First-principles data

Sr₃Cd₂SnGe [Imm2]
functional: GAM
DOS near E_F (about ±0.4 eV): 0.632 states/eV per atom

Zr₂BP [Cmcm]
functional: r2SCAN
DOS near E_F (about ±0.2 eV): 0.337 states/eV per atom
Hill-averaged shear modulus G_H: 67.06 GPa
Young's modulus (Voigt–Reuss–Hill average): 170.7 GPa
Poisson's ratio ν_H in the Hill approximation: 0.273
polycrystalline longitudinal sound velocity: 6.169 km/s
polycrystalline transverse sound velocity: 3.449 km/s

chalcopyrite CdGeP₂ [I-42d], I-4 atomic arrangement
functional: r2SCAN-L
remark: doubtful: it includes the strain energy of another functional's geometry
total energy with respect to the I-42d-ordered phase: -0.002 meV/atom

Y₅CoLi₄ [P4/mmm]
functional: PET-OMat-S (machine-learned potential)
formation enthalpy: 0.1 eV per atom

CaOs4Sb12 [Im-3], on the lattice of CaFe4Sb12
functional: PBEsol
DOS near E_F (about ±0.4 eV): 0.627 states/eV per atom

Ba5BiSbO2 [Cm]
functional: PBEsol
cell volume per atom: 33 Å³ per atom

CoNi₂ [P-3m1]
functional: BEEF-vdW
cell volume per atom: 11 Å³ per atom

In₂O₃ [Cmc2₁], (001)-plane biaxial strain: -3%
functional: r2SCAN
remark: doubtful
hole effective mass m_h* harmonically averaged over directions: 2.250 m_0

BaPb2Te3 [P-3m1], -1% biaxial strain in the (0001) plane
functional: GW (G₀W₀@HSE06)
calculated minimum direct band gap: 2.009 eV
median of the optical transition energies: 3.603 eV

Nb₆MoPd [I4/mmm], (110)-plane biaxial strain: -1.5%
functional: MACE-MPA-0 (machine-learned potential)
strain energy per atom: 7.173 meV/atom
mean biaxial stress (tension positive): -4.450 GPa

ZrSO [Pnma]
functional: HISS
calculated energy gap: 3.6 eV

V₂CrMo [P4/mmm]
functional: r2SCAN
DOS near E_F (about ±0.2 eV): 0.868 states/eV per atom
Fermi-surface average of v_F: 5.009 10⁵ m/s
Hill-averaged shear modulus G_H: 56.46 GPa
Young's modulus (Voigt–Reuss–Hill average): 156.7 GPa
c11: 306.4 GPa
c12: 235.4 GPa